Simulation summary

rev-vdW-DF2 gives the gold gallium chloride AuGaCl₄ [I4/mcm] an energy of formation of -0.60 eV/atom.